We ran transition-state theory on optB88-vdW//r²SCAN+rVV10 (no better than guessing on published processes) on the initial uptake of bis(ethylcyclopentadienyl)ruthenium after the inhibitor iodoethane (100 Pa; a full layer wherever it stays) on bare Ru(0001) versus methylated amorphous SiO<sub>2</sub> (a model of SiOCH), with 2.8 Si-CH<sub>3</sub> and 1.4 OH per nm² (precursor pressure of 10 Pa) (remark: r2SCAN+rVV10 missed its lab check on sticking probabilities; first steps on ideal surfaces, not a film's selectivity; one patch of a glass that a learned potential made; the slab may have a lower form; this approach missed its lab check on selectivity; uptake on Ru(0001) is rough; uptake on SiOCH may be too high) and found that its log10 of the uptake rate on Ru(0001) over that on SiOCH (250 °C) is 7.0 and its log10 of the uptake rate on Ru(0001) over that on SiOCH (350 °C) is 5.1.